Calculated properties

formula & case & theory & remark & In 1s binding energy shift in the initial-state approximation, relative to the In mean in the pristine film [eV] & In 1s BE shift (initial state only, same atom, defective minus pristine) [eV] \\
\hline
non-crystalline InGaZnO4 formed by cooling at 270 kelvin per picosecond & In atom (bonded to 5 O; 3.80 Å from the defect) at an O vacancy holding one H (charge -1; as H on metal; the missing O was bonded to 1 In, 1 Ga and 2 Zn; nearest metals Ga at 1.9 Å, In at 2.2 Å, Zn at 2.2 Å, Zn at 2.7 Å and Zn at 3.6 Å) & r²SCAN & not checked against measurements; a learned potential made the glass; it may ionize in a larger cell; metals trap two of the electrons, and in HSE06 such forms are almost never as stable as charge +1; without the cell's charged background, about 0.2 eV higher per unit of positive charge; with the core hole its sign may differ & 0.21 & 0.15 \\